Computed values

Q: What does r2SCAN+U give for monoclinic Li<sub>2</sub>Ni<sub>3</sub>TeO<sub>8</sub> (C2/m)?
A: The m<sub>e</sub>* along a is 1.9 mₑ, the electron m* (∥ b) is 2.3 mₑ and the electron effective mass perpendicular to the ab plane is 15 mₑ.

Q: What does r2SCAN give for Mo6GaGe (Pm-3)?
A: The N_4d(E<sub>F</sub>) of Mo in states/(eV·Mo atom) is 0.59, the N_4s(E<sub>F</sub>) of Ga in states/(eV·Ga atom) is 0.008, the N_4p(E<sub>F</sub>) of Ga in states/(eV·Ga atom) is 0.12, the N_4s(E<sub>F</sub>) of Ge in states/(eV·Ge atom) is 0.009 and the N_4p(E<sub>F</sub>) of Ge in states/(eV·Ge atom) is 0.12.

Q: What does r2SCAN+rVV10 give for orthorhombic SrAg<sub>2</sub>GeSe<sub>4</sub> (I222)?
A: The electron density-of-states effective mass is 0.47 mₑ, the effective density of states in the conduction band at room temperature is 8.2e+18 per cm³, the splitting between the lowest and second-lowest conduction bands is 1.50 eV, the m<sub>h</sub>* is 0.36 mₑ, the DOS effective mass m*<sub>DOS</sub> (holes) is 0.37 mₑ and the valence-band effective DOS at room temperature is 5.7e+18 per cm³.

Task: estimate the r2SCAN+rVV10 result for monoclinic LaCeN<sub>2</sub>I (P2<sub>1</sub>/m).
Answer: avg. Bader vol. (La) 22.0 Å^3, avg. Bader vol. (Ce) 19.8 Å^3, avg. Bader vol. (N) 16.1 Å^3 and avg. Bader vol. (I) 48.5 Å^3